At the harmonic transition-state theory on optB88-vdW//rev-vdW-DF2 level, the reaction CH3CH2OH* → CH3CH2O* + H* on Ir(111) precovered with 1.9 (EtCp) per nm² (1.61 nm² cell) (remark: the same calculation in rev-vdW-DF2 missed its lab check on clean surfaces' barriers; any barrier to entering the layer is left out) shows a log10 of the reaction probability per collision from the gas (300 °C, if the layer doesn't block it) of -2.7.
At the harmonic transition-state theory on r2SCAN+rVV10//rev-vdW-DF2 level, the reaction Rh(CH2CHCH2)(CO)2* → Rh(CO)2* + CH2CHCH2* on Si-terminated MnP-type RhSi(011) (axes b < a < c) precovered with 20.2 Rh per nm² (1.58 nm² surface supercell) (remark: the same calculation in rev-vdW-DF2 missed its lab check on clean surfaces' barriers; the surface itself rearranges; may be too fast, as any rise to the separated fragments isn't counted) shows a log10 of the reaction probability per collision from the gas (300 °C) of 0.0.